Computed values

According to PBE0-D3(BJ)//ωB97X-D3(BJ), the gas-phase ligand exchange Ni(dmap)2 + Si2H6 → NiH(dmap) + CH3N(CH3)CH2CH(CH3)OSiH2SiH3 (dmap: 1-dimethylamino-2-propoxide) (remark: not checked against measurements) has a ΔH_rxn at 298 K of 75.0 kJ mol⁻¹.
According to PW6B95-D3(BJ)//ωB97X-D3(BJ), the gas-phase abstraction Rh(EtCp)(chd) + Br → Rh(cyclo[C(CH2CH2)CHCHCHCH])(chd) + HBr (chd: 1,3-cyclohexadiene) (remark: the same calculation in ωB97M-V missed its lab check on transition metals' reaction enthalpies) has a ΔH_rxn at 298 K of 57.3 kJ mol⁻¹.
At the CCSD(T)//ωB97X-D3(BJ) level, the gas-phase formation of Hf(NH2)2Cl2 and HCl from Hf(NH2)Cl3 and NH3 by protonolysis (remark: the same calculation in ωB97M-V missed its lab check on transition metals' reaction enthalpies) shows a ΔH_rxn at 298 K of 81.7 kJ mol⁻¹.
According to CCSD(T)//ωB97X-D3(BJ), the ligand-exchange pathway from HfF4 + In(CH3)3 to Hf(CH3)F3 + In(CH3)2F in the gas phase (remark: not checked against measurements) has a ΔH_rxn at 298 K of 97.7 kJ mol⁻¹.
According to r2SCAN-D4//ωB97X-D3(BJ), the ligand-exchange pathway from MoO2(CH3)Br + Al(CH3)3 to MoO2(CH3)2 + Al(CH3)2Br in the gas phase (remark: not checked against measurements) has a ΔH_rxn at 298 K of -25.3 kJ mol⁻¹.
At the PW6B95-D3(BJ)//ωB97X-D3(BJ) level, the formation of Ta(CH2)(CH3)2Cl2 and NH3 from Ta(CH3)3Cl2 and NH2 via gas-phase abstraction (remark: the same calculation in ωB97M-V missed its lab check on transition metals' reaction enthalpies) shows a ΔH_rxn at 298 K of -43.0 kJ mol⁻¹.
At the r2SCAN-D4//ωB97X-D3(BJ) level, the gas-phase insertion Al(CH3CH(CH3)O)(CH3)2 + GeH2 → Al(CH3CH(CH3)O)(GeH2CH3)(CH3) shows a ΔH_rxn at 298 K of -180.7 kJ mol⁻¹.
At the PW6B95-D3(BJ)//ωB97X-D3(BJ) level, the gas-phase abstraction Zn(C2H5)2 + NH2 → Zn(CH3CH)(C2H5) + NH3 shows a ΔH_rxn at 298 K of -50.8 kJ mol⁻¹.
At the ωB97M-V//ωB97X-D3(BJ) level, the silylation channel of the gas-phase SiBr4 + SiH2Cl2 reaction leading to SiHCl2SiBr3 + HBr (remark: not checked against measurements) shows a ΔH_rxn at 298 K of 80.9 kJ mol⁻¹, a free enthalpy of reaction ΔrG at 100 °C and 1 bar of 82.1 kJ mol⁻¹, a free enthalpy of reaction ΔrG at 200 °C and 1 bar of 83.2 kJ mol⁻¹, a free enthalpy of reaction ΔrG at 300 °C and 1 bar of 84.4 kJ mol⁻¹ and a free enthalpy of reaction ΔrG at 400 °C and 1 bar of 85.6 kJ mol⁻¹.
According to CCSD(T)//ωB97X-D3(BJ), the gas-phase formation of MoO(OH)2Cl2 and HCl from MoO(OH)Cl3 and H2O by protonolysis (remark: the same calculation in ωB97M-V missed its lab check on transition metals' reaction enthalpies) has a ΔH_rxn at 298 K of -5.0 kJ mol⁻¹.
According to CCSD(T)//ωB97X-D3(BJ), the ligand-exchange pathway from TaH3Br2 + BH3 to TaH4Br + BH2Br in the gas phase (remark: not checked against measurements) has a ΔH_rxn at 298 K of 127.0 kJ mol⁻¹.
At the PBE0-D3(BJ)//ωB97X-D3(BJ) level, IrCl3 + CH3CH(CH3)OH → Ir(CH3CH(CH3)O)Cl2 + HCl (protonolysis, gas phase) (remark: the same calculation in ωB97M-V missed its lab check on transition metals' reaction enthalpies; strong spin-orbit coupling is left out) shows a ΔH_rxn at 298 K of 18.9 kJ mol⁻¹.
At the PW6B95-D3(BJ)//ωB97X-D3(BJ) level, the gas-phase ligand exchange Pt(CH3)2(cod) + TiCl4 → Pt(CH3)(cod)Cl + Ti(CH3)Cl3 (cod: 1,5-cyclooctadiene) (remark: not checked against measurements) shows a ΔH_rxn at 298 K of 31.9 kJ mol⁻¹.
According to PBE0-D3(BJ)//ωB97X-D3(BJ), the gas-phase abstraction TiBr4 + GeH3 → TiBr3 + GeH3Br (remark: the same calculation in ωB97M-V missed its lab check on transition metals' reaction enthalpies) has a ΔH_rxn at 298 K of -48.7 kJ mol⁻¹.
According to ωB97M-V//ωB97X-D3(BJ), the gas-phase protolysis Ru(dmpd)2 + CH3OH → Ru(CH3O)(dmpd) + Hdmpd (Hdmpd: 2,4-dimethyl-1,3-pentadiene, dmpd: 2,4-dimethylpentadienyl) (remark: this method missed its lab check on transition metals' reaction enthalpies) has a ΔH_rxn at 298 K of 141.6 kJ mol⁻¹, a free enthalpy of reaction ΔrG at 100 °C and 1 bar of 113.6 kJ mol⁻¹, a free enthalpy of reaction ΔrG at 200 °C and 1 bar of 107.2 kJ mol⁻¹, a free enthalpy of reaction ΔrG at 300 °C and 1 bar of 101.0 kJ mol⁻¹ and a free enthalpy of reaction ΔrG at 400 °C and 1 bar of 95.1 kJ mol⁻¹.
According to CCSD(T)//ωB97X-D3(BJ), CuI + N2O → CuOI + N2 (O transfer, gas phase) (remark: the same calculation in ωB97M-V missed its lab check on transition metals' reaction enthalpies; a large T1 diagnostic) has a ΔH_rxn at 298 K of -28.6 kJ mol⁻¹.
At the CCSD(T)//ωB97X-D3(BJ) level, the gas-phase formation of TiH4 and HF from TiH3F and H2 by protonolysis (remark: the same calculation in ωB97M-V missed its lab check on transition metals' reaction enthalpies) shows a ΔH_rxn at 298 K of 234.2 kJ mol⁻¹.
At the CCSD(T)//PBE0-D3(BJ) level, the gas-phase reaction NiF2 + SiH4 → NiHF + SiH3F (remark: not checked against measurements; the program warned about an electronic state; a large T1 diagnostic) shows an enthalpy of reaction at 298 K of -18.2 kJ mol⁻¹.
According to CCSD(T)//ωB97X-D3(BJ), the gas-phase formation of MoH2Cl3 and HCl from MoHCl4 and H2 by protonolysis (remark: the same calculation in ωB97M-V missed its lab check on transition metals' reaction enthalpies) has a ΔH_rxn at 298 K of 31.2 kJ mol⁻¹.
According to r2SCAN-D4//ωB97X-D3(BJ), the gas-phase reaction HfCpCl3 + Si(OH)(OSiH3)3 → Hf(OH)Cl3 + Si(OSiH3)3(cyclo[CHCHCHCHCH]) (second reactant: a molecular model of a lone silanol; surface modeled: silica) (remark: not checked against measurements) has a ΔH_rxn at 298 K of 104.3 kJ mol⁻¹.
According to CCSD(T)//ωB97X-D3(BJ), the gas-phase ligand exchange ScH2Br + AlH3 → ScH3 + AlH2Br (remark: not checked against measurements) has a ΔH_rxn at 298 K of 74.4 kJ mol⁻¹.
According to PBE0-D3(BJ)//ωB97X-D3(BJ), the gas-phase formation of Ta(CH3)3ClI and HCl from Ta(CH3)3Cl2 and HI by protonolysis (remark: the same calculation in ωB97M-V missed its lab check on transition metals' reaction enthalpies) has a ΔH_rxn at 298 K of 20.2 kJ mol⁻¹.
According to PBE0-D3(BJ)//ωB97X-D3(BJ), the insertion channel of the gas-phase SiF2 + CuI reaction leading to Cu(SiF2I) (remark: the same calculation in ωB97M-V missed its lab check on transition metals' reaction enthalpies; a species has a lower, rearranged form) has a ΔH_rxn at 298 K of -129.3 kJ mol⁻¹.
According to PBE0-D3(BJ)//ωB97X-D3(BJ), the gas-phase oxidative addition NbHCp2 + SiH2Cl2 → NbH2(SiHCl2)Cp2 (remark: the same calculation in ωB97M-V missed its lab check on transition metals' reaction enthalpies) has a ΔH_rxn at 298 K of -173.9 kJ mol⁻¹.
At the ωB97M-V//ωB97X-D3(BJ) level, the gas-phase insertion MoCp2Cl2 + SiH2 → Mo(SiH2Cl)Cp2Cl (remark: this method missed its lab check on transition metals' reaction enthalpies) shows a ΔH_rxn at 298 K of -328.9 kJ mol⁻¹, a free enthalpy of reaction ΔrG at 100 °C and 1 bar of -259.5 kJ mol⁻¹, a free enthalpy of reaction ΔrG at 200 °C and 1 bar of -240.4 kJ mol⁻¹, a free enthalpy of reaction ΔrG at 300 °C and 1 bar of -221.3 kJ mol⁻¹ and a free enthalpy of reaction ΔrG at 400 °C and 1 bar of -202.3 kJ mol⁻¹.
At the PW6B95-D3(BJ)//ωB97X-D3(BJ) level, Al(C2H5)3 + CH3C(O)OH → Al(CH3C(O)O)(C2H5)2 + C2H6 (protonolysis, gas phase) shows a ΔH_rxn at 298 K of -236.0 kJ mol⁻¹.
At the ωB97M-V//ωB97X-D3(BJ) level, the gas-phase OA reaction Rh(C2H4)2(acac) + HI → RhH(C2H4)2(acac)I (acac: acetylacetonate) (remark: this method missed its lab check on transition metals' reaction enthalpies; a species has a lower, rearranged form) shows a ΔH_rxn at 298 K of -29.7 kJ mol⁻¹, a free enthalpy of reaction ΔrG at 100 °C and 1 bar of 20.2 kJ mol⁻¹, a free enthalpy of reaction ΔrG at 200 °C and 1 bar of 33.9 kJ mol⁻¹, a free enthalpy of reaction ΔrG at 300 °C and 1 bar of 47.6 kJ mol⁻¹ and a free enthalpy of reaction ΔrG at 400 °C and 1 bar of 61.2 kJ mol⁻¹.
According to PBE0-D3(BJ)//ωB97X-D3(BJ), the gas-phase Cl/N(CH3)2 exchange between MoCl5 and Al(N(CH3)2)3 yielding Mo(N(CH3)2)Cl4 and Al(N(CH3)2)2Cl (remark: not checked against measurements) has a ΔH_rxn at 298 K of -122.1 kJ mol⁻¹.
According to PW6B95-D3(BJ)//ωB97X-D3(BJ), the gas-phase protolysis MgCp2 + N2H4 → Mg(NH2NH)Cp + CpH has a ΔH_rxn at 298 K of 87.2 kJ mol⁻¹.
At the PBE0-D3(BJ)//ωB97X-D3(BJ) (ωB97X-V for some structures) level, the gas-phase formation of W(HCOO)Br4 and HBr from WBr5 and HCOOH by protonolysis (remark: the same calculation in ωB97M-V missed its lab check on transition metals' reaction enthalpies; strong spin-orbit coupling is left out) shows a ΔH_rxn at 298 K of -3.7 kJ mol⁻¹.
At the ωB97M-V//ωB97X-D3(BJ) level, the gas-phase formation of In(CH3)2(PH2) and CH4 from In(CH3)3 and PH3 by protonolysis shows a ΔH_rxn at 298 K of -75.7 kJ mol⁻¹, a free enthalpy of reaction ΔrG at 100 °C and 1 bar of -72.2 kJ mol⁻¹, a free enthalpy of reaction ΔrG at 200 °C and 1 bar of -71.4 kJ mol⁻¹, a free enthalpy of reaction ΔrG at 300 °C and 1 bar of -70.6 kJ mol⁻¹ and a free enthalpy of reaction ΔrG at 400 °C and 1 bar of -69.8 kJ mol⁻¹.
According to PBE0-D3(BJ)//ωB97X-D3(BJ), the gas-phase silylation MoF6 + Si2Cl6 → Mo(SiCl3)F5 + SiCl3F (remark: not checked against measurements) has a ΔH_rxn at 298 K of -42.3 kJ mol⁻¹.